monoclinic AsBi₂HO₆ (No. 8)
functional: r²SCAN shifted to the HSE06 gap
onset of direct absorption at 1 per μm: 4.56 eV
theoretical onset above band gap: 1.13 eV
onset of direct absorption at 10 per μm: 4.99 eV
direct absorption at 589 nm: 0.00 per μm
efficiency of an ideal solar cell 0.5 μm thick by direct absorption: 0.0 %

Zn2NCl (I-42d)
functional: r²SCAN shifted to the HSE06 gap
onset of direct absorption at 1 per μm: 3.20 eV
theoretical onset above band gap: 0.03 eV
onset of direct absorption at 10 per μm: 4.33 eV
direct absorption at 589 nm: 0.00 per μm
efficiency of an ideal solar cell 0.5 μm thick by direct absorption: 2.7 %

triclinic C₂CsMnO₆ (No. 2)
functional: r²SCAN+U shifted to the HSE06 gap
onset of direct absorption at 1 per μm: 3.06 eV
theoretical onset above band gap: 0.10 eV
onset of direct absorption at 10 per μm: 3.52 eV
direct absorption at 589 nm: 0.00 per μm
efficiency of an ideal solar cell 0.5 μm thick by direct absorption: 2.9 %

tetragonal Br₅Cs₂FSn (No. 107)
functional: r²SCAN+rVV10 shifted to the HSE06 gap
onset of direct absorption at 1 per μm: 3.19 eV
theoretical onset above band gap: 0.38 eV
onset of direct absorption at 10 per μm: 3.97 eV
direct absorption at 589 nm: 0.00 per μm
efficiency of an ideal solar cell 0.5 μm thick by direct absorption: 3.0 %

triclinic C₁₈H₁₂Cl₃OP (No. 2)
functional: r²SCAN+rVV10 shifted to the HSE06 gap
onset of direct absorption at 1 per μm: 4.51 eV
theoretical onset above band gap: 0.03 eV
onset of direct absorption at 10 per μm: 4.83 eV
direct absorption at 589 nm: 0.00 per μm
efficiency of an ideal solar cell 0.5 μm thick by direct absorption: 0.0 %

orthorhombic BaO₇Si₂Zn₂ (No. 63)
functional: r²SCAN shifted to the HSE06 gap
onset of direct absorption at 1 per μm: 5.98 eV
theoretical onset above band gap: 0.71 eV
onset of direct absorption at 10 per μm: 6.77 eV
direct absorption at 589 nm: 0.00 per μm
efficiency of an ideal solar cell 0.5 μm thick by direct absorption: 0.0 %

monoclinic Lu₂O₅Ti (No. 15)
functional: r²SCAN shifted to the HSE06 gap
onset of direct absorption at 1 per μm: 4.89 eV
theoretical onset above band gap: 0.22 eV
onset of direct absorption at 10 per μm: 5.03 eV
direct absorption at 589 nm: 0.00 per μm
efficiency of an ideal solar cell 0.5 μm thick by direct absorption: 0.0 %

TlFeScCl6 (C2)
functional: r²SCAN+U+rVV10 shifted to the HSE06 gap
onset of direct absorption at 1 per μm: 3.89 eV
theoretical onset above band gap: 0.19 eV
onset of direct absorption at 10 per μm: 4.46 eV
direct absorption at 589 nm: 0.00 per μm
efficiency of an ideal solar cell 0.5 μm thick by direct absorption: 0.2 %

Ca3MgO4 (Cmmm)
functional: r²SCAN shifted to the HSE06 gap
onset of direct absorption at 1 per μm: 5.95 eV
theoretical onset above band gap: 0.34 eV
onset of direct absorption at 10 per μm: 6.31 eV
direct absorption at 589 nm: 0.00 per μm
efficiency of an ideal solar cell 0.5 μm thick by direct absorption: 0.0 %

RbKCrO4 (P21/m)
functional: r²SCAN shifted to the HSE06 gap
onset of direct absorption at 1 per μm: 4.63 eV
theoretical onset above band gap: 0.03 eV
onset of direct absorption at 10 per μm: 4.71 eV
direct absorption at 589 nm: 0.00 per μm
efficiency of an ideal solar cell 0.5 μm thick by direct absorption: 0.0 %

natrochalcite-type H₃Mo₂NaNi₂O₁₀
functional: r²SCAN+U shifted to the HSE06 gap
onset of direct absorption at 1 per μm: 4.56 eV
theoretical onset above band gap: 0.12 eV
onset of direct absorption at 10 per μm: 4.80 eV
direct absorption at 589 nm: 0.00 per μm
efficiency of an ideal solar cell 0.5 μm thick by direct absorption: 0.0 %

orthorhombic F₃NbO (No. 39)
functional: r²SCAN+rVV10 shifted to the HSE06 gap
onset of direct absorption at 1 per μm: 4.40 eV
theoretical onset above band gap: 0.03 eV
onset of direct absorption at 10 per μm: 4.43 eV
direct absorption at 589 nm: 0.00 per μm
efficiency of an ideal solar cell 0.5 μm thick by direct absorption: 0.0 %

triclinic C₃₂H₃₀N₆O₆V₂ (No. 2)
functional: r²SCAN+rVV10 shifted to the HSE06 gap
onset of direct absorption at 1 per μm: 2.94 eV
theoretical onset above band gap: 0.06 eV
onset of direct absorption at 10 per μm: 2.96 eV
direct absorption at 589 nm: 0.00 per μm
efficiency of an ideal solar cell 0.5 μm thick by direct absorption: 4.0 %

monoclinic Ca₂O₈Sn₂Ti (No. 12)
functional: r²SCAN shifted to the HSE06 gap
onset of direct absorption at 1 per μm: 4.43 eV
theoretical onset above band gap: 0.24 eV
onset of direct absorption at 10 per μm: 4.77 eV
direct absorption at 589 nm: 0.00 per μm
efficiency of an ideal solar cell 0.5 μm thick by direct absorption: 0.0 %

alluaudite-type Co₃H₂NaO₁₂P₃
functional: r²SCAN+U shifted to the HSE06 gap
onset of direct absorption at 1 per μm: 4.94 eV
theoretical onset above band gap: 0.44 eV
onset of direct absorption at 10 per μm: 6.73 eV
direct absorption at 589 nm: 0.00 per μm
efficiency of an ideal solar cell 0.5 μm thick by direct absorption: 0.0 %

orthorhombic ClI₂La (No. 63)
functional: r²SCAN+rVV10 shifted to the HSE06 gap
onset of direct absorption at 1 per μm: 3.86 eV
theoretical onset above band gap: 0.30 eV
onset of direct absorption at 10 per μm: 4.04 eV
direct absorption at 589 nm: 0.00 per μm
efficiency of an ideal solar cell 0.5 μm thick by direct absorption: 0.2 %

Na3Sc3VO8 (R-3m)
functional: r²SCAN+U shifted to the HSE06 gap
onset of direct absorption at 1 per μm: 3.08 eV
theoretical onset above band gap: 0.11 eV
onset of direct absorption at 10 per μm: 4.79 eV
direct absorption at 589 nm: 0.00 per μm
efficiency of an ideal solar cell 0.5 μm thick by direct absorption: 1.2 %

monoclinic ordered In₀.₅Al₀.₅Cl₃ (No. 5)
functional: r²SCAN+rVV10 shifted to the HSE06 gap
onset of direct absorption at 1 per μm: 5.35 eV
theoretical onset above band gap: 0.14 eV
onset of direct absorption at 10 per μm: 5.52 eV
direct absorption at 589 nm: 0.00 per μm
efficiency of an ideal solar cell 0.5 μm thick by direct absorption: 0.0 %

trigonal F₆SrVZn (No. 149)
functional: r²SCAN+U shifted to the HSE06 gap
onset of direct absorption at 1 per μm: 6.24 eV
theoretical onset above band gap: 3.35 eV
onset of direct absorption at 10 per μm: 8.73 eV
direct absorption at 589 nm: 0.00 per μm
efficiency of an ideal solar cell 0.5 μm thick by direct absorption: 0.4 %

AgBi4F13 (I-4)
functional: r²SCAN shifted to the HSE06 gap
onset of direct absorption at 1 per μm: 5.74 eV
theoretical onset above band gap: 0.08 eV
onset of direct absorption at 10 per μm: 6.66 eV
direct absorption at 589 nm: 0.00 per μm
efficiency of an ideal solar cell 0.5 μm thick by direct absorption: 0.0 %

rhombohedral GeNa₃O₈Rh₃ (No. 166)
functional: r²SCAN shifted to the HSE06 gap
onset of direct absorption at 1 per μm: 3.49 eV
theoretical onset above band gap: 0.31 eV
onset of direct absorption at 10 per μm: 3.82 eV
direct absorption at 589 nm: 0.00 per μm
efficiency of an ideal solar cell 0.5 μm thick by direct absorption: 1.4 %

trigonal F₆InMoSr (No. 163)
functional: r²SCAN+U shifted to the HSE06 gap
onset of direct absorption at 1 per μm: 4.00 eV
theoretical onset above band gap: 0.34 eV
onset of direct absorption at 10 per μm: 4.22 eV
direct absorption at 589 nm: 0.00 per μm
efficiency of an ideal solar cell 0.5 μm thick by direct absorption: 0.0 %

monoclinic Mn₂O₆ScTa (No. 14)
functional: r²SCAN+U shifted to the HSE06 gap
onset of direct absorption at 1 per μm: 4.46 eV
theoretical onset above band gap: 0.17 eV
onset of direct absorption at 10 per μm: 4.85 eV
direct absorption at 589 nm: 0.00 per μm
efficiency of an ideal solar cell 0.5 μm thick by direct absorption: 0.0 %

Hg3SnTe2Cl6 (C2/m)
functional: r²SCAN+rVV10 shifted to the HSE06 gap
onset of direct absorption at 1 per μm: 2.98 eV
theoretical onset above band gap: 0.31 eV
onset of direct absorption at 10 per μm: 3.29 eV
direct absorption at 589 nm: 0.00 per μm
efficiency of an ideal solar cell 0.5 μm thick by direct absorption: 4.2 %

trigonal BrCl₃H₂Tm₂ (No. 156)
functional: r²SCAN+rVV10 shifted to the HSE06 gap
remark: 4f levels left out
onset of direct absorption at 1 per μm: 5.32 eV
theoretical onset above band gap: 0.14 eV
onset of direct absorption at 10 per μm: 5.43 eV
direct absorption at 589 nm: 0.00 per μm
efficiency of an ideal solar cell 0.5 μm thick by direct absorption: 0.0 %

trigonal BaO₆PtU (No. 163)
functional: r²SCAN shifted to the HSE06 gap
onset of direct absorption at 1 per μm: 3.41 eV
theoretical onset above band gap: 0.39 eV
onset of direct absorption at 10 per μm: 4.00 eV
direct absorption at 589 nm: 0.00 per μm
efficiency of an ideal solar cell 0.5 μm thick by direct absorption: 1.8 %

Rb2HPO4·2H2O (P21/c)
functional: r²SCAN shifted to the HSE06 gap
onset of direct absorption at 1 per μm: 7.61 eV
theoretical onset above band gap: 1.05 eV
onset of direct absorption at 10 per μm: 8.48 eV
direct absorption at 589 nm: 0.00 per μm
efficiency of an ideal solar cell 0.5 μm thick by direct absorption: 0.0 %

trigonal Cl₆Mn₂Sr (No. 162)
functional: r²SCAN+U+rVV10 shifted to the HSE06 gap
onset of direct absorption at 1 per μm: 5.65 eV
theoretical onset above band gap: 0.41 eV
onset of direct absorption at 10 per μm: 6.52 eV
direct absorption at 589 nm: 0.00 per μm
efficiency of an ideal solar cell 0.5 μm thick by direct absorption: 0.0 %

tetragonal F₄Fr₂H (No. 123)
functional: r²SCAN shifted to the HSE06 gap
onset of direct absorption at 1 per μm: 4.64 eV
theoretical onset above band gap: 0.34 eV
onset of direct absorption at 10 per μm: 4.67 eV
direct absorption at 589 nm: 0.00 per μm
efficiency of an ideal solar cell 0.5 μm thick by direct absorption: 0.0 %

trigonal Br₆Cs₂MnPb (No. 164)
functional: r²SCAN+U+rVV10 shifted to the HSE06 gap
onset of direct absorption at 1 per μm: 4.63 eV
theoretical onset above band gap: 0.37 eV
onset of direct absorption at 10 per μm: 4.74 eV
direct absorption at 589 nm: 0.00 per μm
efficiency of an ideal solar cell 0.5 μm thick by direct absorption: 0.0 %

monoclinic Cs₃LaSe₆Tm₂ (No. 12)
functional: r²SCAN+rVV10 shifted to the HSE06 gap
remark: 4f levels left out
onset of direct absorption at 1 per μm: 3.27 eV
theoretical onset above band gap: 0.57 eV
onset of direct absorption at 10 per μm: 3.43 eV
direct absorption at 589 nm: 0.00 per μm
efficiency of an ideal solar cell 0.5 μm thick by direct absorption: 2.1 %

trigonal LaNpO₆Y (No. 163)
functional: r²SCAN shifted to the HSE06 gap
onset of direct absorption at 1 per μm: 4.09 eV
theoretical onset above band gap: 0.15 eV
onset of direct absorption at 10 per μm: 4.99 eV
direct absorption at 589 nm: 0.00 per μm
efficiency of an ideal solar cell 0.5 μm thick by direct absorption: 0.0 %